HfZrO4 (space group P21/m), -0.8% biaxial strain in the (001) plane; PBEsol; E_strain 1.548 meV per atom; average in-plane stress (tensile positive) -2.546 GPa
O3PbTi (space group R3m), [0001] axis strained by +2%, remaining dimensions unchanged; PBEsol; E_strain 2.521 meV per atom; longitudinal stress in uniaxial tension (+) or compression (−) 3.642 GPa
Ge2SiSn3 (space group Imm2), -2% (001) biaxial strain; GFN1-xTB (tight binding); E_strain 4.852 meV per atom; average in-plane stress (tensile positive) -1.430 GPa
Ga4STe3 (space group P3m1), -3% biaxial strain parallel to (0001), zero out-of-plane strain; PBE+D3(BJ); E_strain 17.01 meV per atom; average in-plane stress (tensile positive) -3.352 GPa
rhombohedral BaTiO3 (space group R3m), +3% biaxial strain in the (0001) plane, other dimensions held; PBE; E_strain 18.82 meV per atom; average in-plane stress (tensile positive) 6.685 GPa
CoMnY (space group Imma), -2% (001) biaxial strain; MACE-MPA-0 (machine-learned potential); E_strain 3.394 meV per atom; average in-plane stress (tensile positive) -1.718 GPa
GaInO4Zn (space group R3m), +0.75% (0001) biaxial strain; RPBE (remark: doubtful: it includes the strain energy of another functional's geometry); E_strain -1.273 meV per atom
In5Zn (space group R32), +0.5% (0001) biaxial strain; r2SCAN (remark: doubtful); E_strain 0.122 meV per atom
cubic BaO3Zr, -2% (111) biaxial strain; optB88-vdW; E_strain 11.94 meV per atom; average in-plane stress (tensile positive) -6.439 GPa
B2InN3, 2D sheet, uniaxially strained in-plane by +3%, normal to a shortest lattice vector, remaining dimensions unchanged; PET-OMAD-S (machine-learned potential); E_strain 18.80 meV per atom; uniaxial stress as force per unit width (positive for tension) 5.641 N/m
As2Sn2Sr (space group R-3m), +1.6% biaxial strain parallel to (0001), zero out-of-plane strain; PBEsol; E_strain 5.362 meV per atom; average in-plane stress (tensile positive) 1.952 GPa
S2W, 2D sheet, isotropic in-plane strain of +1%; PBEsol; E_strain 2.712 meV per atom; mean normal membrane stress (tension positive) 1.583 N/m